MACE-MPA-0 (machine-learned potential) gives SnInRh2 (space group I4/mmm, tetragonal) (remark: doubtful: it relaxed to a cell whose proportions differ from the given one's by over 8%) a volume of 17 Å³ per atom.

r²SCAN+rVV10 predicts that the (1 1 0) facet of PdMoTiHf (space group P4mm, tetragonal) (9.1 Å film) has an electron work function of 4.4 eV.

GGA-PBEsol predicts that Nb on the Cr site in L12 Pt3Cr (space group Pm-3m, cubic) (1 in 8) has an average DOS within approximately ±0.4 eV of the Fermi level of 1.004 states/eV per atom, a near-E_F spin polarization of 59.81 % and a maximum local spin moment of 2.887 μ_B.

PBEsol+DMFT predicts that Ni3Co3W2 (space group R32, rhombohedral) has a maximum long-time d-shell magnetic moment in the paramagnetic phase of 0.169 μ_B, a largest equal-time local magnetic moment of any d shell of 1.446 μ_B and a QP mass enhancement of 1.374.

r²SCAN gives Al on the Ga site in GaFe3Ta2 (space group P6_3/mmc, hexagonal) (1 in 6) an energy of substitution of -0.2 eV.

r²SCAN gives CaSrBa2Se4 (space group P2/m, monoclinic) (remark: doubtful) a m_e* of 0.41 m_0.

r²SCAN predicts that V2O3F3 (space group P1, triclinic) has a maximum local spin moment of 0.504 μ_B.

DFT-LDA gives TiSi2-type TiGe2 a heat of formation of -0.5 eV/atom.

r²SCAN gives Co on the Fe site (site 2 of 2) in FeLiO3 (space group P1, triclinic) (1 in 6) (remark: not the ground state) a net spin magnetization integrated over the cell of 17 μ_B and a maximum local spin moment of 2.331 μ_B.

GGA-PBEsol gives the (10-11) facet of Nd2O2S (space group P-3m1, trigonal) (6.0 Å film) a net magnetic moment μ of 1.2 μ_B/atom.

r²SCAN gives a neutral Ga vacancy in orthorhombic Ga2Se3 (space group Imm2) (45-atom cell) (remark: doubtful: the moment doesn't fit the electron count, so bands are partly filled on this k-mesh) a net spin magnetization integrated over the cell of 2.044 μ_B and a maximum local spin moment of 0.657 μ_B.

GGA-PBEsol gives the (1 0 0) facet of PdBaP (space group I4_1md, tetragonal) (4.4 Å film) (remark: doubtful) an average DOS within approximately ±0.2 eV of the Fermi level of 0.483 states/eV per atom.

TM gives P on the Te site in Hf3S3Se2Te (space group P3m1, trigonal) (1 in 4) an average DOS within approximately ±0.4 eV of the Fermi level of 0.128 states/eV per atom.

r²SCAN gives the (1 1 0) facet of ZnRhZrMg (space group F-43m, cubic) (9.1 Å film) an E_surf of 1.5 J/m^2.

rev-vdW-DF2 predicts that Ag substituting for As in Cu3AsS4 (space group I-42m) (1 in 4) has an average DOS within approximately ±0.4 eV of the Fermi level of 0.455 states/eV per atom.

GGA-PBEsol predicts that cubic spinel Zn2GeO4 has a directional harmonic mean hole mass ⟨1/m_h*⟩⁻¹ of 1.200 m_0 and a highest Gamma-point phonon wavenumber of the calculated cell of 718.6 1/cm.

GGA-PBEsol gives Al8AuAgNi2Sr4 (space group Cm, monoclinic) a volume of 22 Å³ per atom.

GGA-PBEsol predicts that Hf on the La site in CuLaO3 (space group Ama2, orthorhombic) (1 in 6) (remark: doubtful) has an energy of substitution of -0.5 eV.

HSE predicts that a neutral vacancy on the Al sublattice (site 1 of 3) in Al8RhY2 (space group P4/mmm, tetragonal) (33-atom cell, from the pure elements) (remark: doubtful: it includes the strain energy of another functional's geometry) has an E_form of 1.5 eV.

r²SCAN gives Al6Pd4Ca (space group P-6m2, hexagonal) a unit-cell parameter a of 7.228 Å and a cell parameter along the c axis of 4.077 Å.

HISS predicts that Al3W6NbTa2 (space group Immm, orthorhombic) (remark: doubtful: it relaxed to a cell whose proportions differ from the given one's by over 8%) has an average DOS within approximately ±0.4 eV of the Fermi level of 0.440 states/eV per atom and a mixing energy relative to TaW2Al and NbW2Al in the Fm-3m structure of 2.512 meV atom⁻¹.

GGA-PBEsol gives TlNaO2 (space group I4_1/amd, tetragonal) a volume of 13 Å³ per atom.

r²SCAN gives the (1 0 1) facet of TaCaGe (space group P4/nmm, tetragonal) (10.8 Å film) an electron work function of 2.4 eV.

GGA-PBEsol predicts that Ga on the Hg site in ordered Hg0.5Zn0.5S (space group P-4m2, tetragonal) (1 in 8) has an energy of substitution of -0.3 eV.

HSE12 predicts that the (0 1 0) facet of BiPbFr (space group Imm2, orthorhombic) (10.8 Å film) has a calculated VBM–CBM gap of 1.1 eV.

r²SCAN+D3(BJ)-ATM predicts that Ta on the Ti site in TiHfSr2O6 (space group C2/m, monoclinic) (1 in 4) (remark: doubtful: the moment doesn't fit the electron count, so bands are partly filled on this k-mesh) has a net spin magnetization integrated over the cell of 0.767 μ_B and a maximum local spin moment of 0.224 μ_B.

GGA-PBEsol gives Cu6Ba2P3 (space group P-62m, hexagonal) an elastic modulus C33 of 155.3 GPa, an elastic modulus C44 of 30.74 GPa and an isotropic Poisson ratio (VRH) of 0.346.

r²SCAN gives Si on the C site (site 3 of 3) in W2NbTaC3 (space group R3m, rhombohedral) (1 in 12) a unit-cell parameter a of 3.130 Å, a cell parameter along the c axis of 30.30 Å, a ⟨d⟩ from the doped site to its 6 NNs of 2.431 Å and a volumetric strain based on volume per atom of 3.739 %.

HSE gives the (0 0 1) facet of NiTa2Si2 (space group C2/m, monoclinic) (8.0 Å film) (remark: doubtful: it includes the strain energy of another functional's geometry) an E_surf of 2.7 J/m^2.

MACE-MPA-0 (machine-learned potential) predicts that Ru2La2GeSi (space group P4mm, tetragonal) has an elastic modulus C44 of 22.79 GPa, an isotropic Poisson ratio (VRH) of 0.212, a longitudinal wave speed c_L in a polycrystal of 3.708 km s⁻¹, a v_t (polycrystal) of 2.241 km s⁻¹ and a θ_D from elastic constants of 263.3 K.

r²SCAN gives AlIn2MgSr (space group I-4m2, tetragonal) an average DOS within approximately ±0.4 eV of the Fermi level of 0.244 states/eV per atom.

DFT-LDA gives Hf3Cu4Si2 (space group P-62m) an average DOS within approximately ±0.4 eV of the Fermi level of 0.344 states/eV per atom.